Computed values

| Crystal | Space group | Case | expt. | Theory | Remark | Valence band maximum below the vacuum level [eV] |
|---|---|---|---|---|---|---|
| (100) ordered SnS0.5Se0.5 surface | Pmn2_1, No. 31 | 8.2 Å slab | - | PBEsol | - | 5.10 |
| (001) Al2SiO5 surface | Cmcm, No. 63 | 9.1 Å slab | - | PBE | - | 8.03 |
| (100) polar orthorhombic hafnium oxide surface | Pca2_1, No. 29 | 13.2 Å slab | - | LDA | - | 7.25 |
| (110) fluorite cadmium fluoride surface | - | 9.7 Å slab | CdF2 (Fm-3m): ionisation energy = 11.7 eV (photoemission threshold, UPS) | HSE06@PBE | - | 9.07 |
| (001) Ruddlesden-Popper barium orthoplumbate surface | I4/mmm, No. 139 | 13.3 Å slab | - | PBE0@PBE | - | 5.51 |
| zinc-blende GaBi | F-43m | (110) surface, 9.0 Å film | - | RPBE | - | 3.89 |
| (001) B1 zinc oxide surface | - | 4.3 Å slab | ZnO (P63mc): ionisation energy = 7.82 eV (photothreshold) | PBE | - | 5.17 |
| (001) ordered Sc0.5Al0.5N surface | I4_1/amd, No. 141 | 8.3 Å slab | - | PBEsol | - | 3.84 |
| SnPbSeTe | P4/nmm | (100) surface, 4.4 Å film | - | PBE | - | 4.61 |
| (11-20) Al2CS surface | R3m, No. 160 | 5.2 Å slab | - | PBEsol | - | 4.46 |
| diamond (carbon) | - | (110) facet, H-terminated 3.8 Å slab | - | LDA | - | 4.20 |
| YIn2N3 | Immm | (010) surface, 4.8 Å film | - | PBEsol | - | 4.11 |
| (100) ordered GeS0.75Se1.25 surface | C2, No. 5 | 10.2 Å slab | - | PBEsol | - | 5.58 |
| ordered SiAs0.5P0.5 | - | ultrathin sheet | - | HSEsol | doubtful | 6.02 |
| Sn2Pt2S4Te3Se | - | sheet | - | PBEsol | doubtful | 4.71 |
| w-BN | P63mc | (11-20) surface, 5.1 Å film | - | PBEsol | - | 6.62 |